FeAu2Ni4 (space group R-3m) by DFT (PBE) → ΔHf 0.20 eV per atom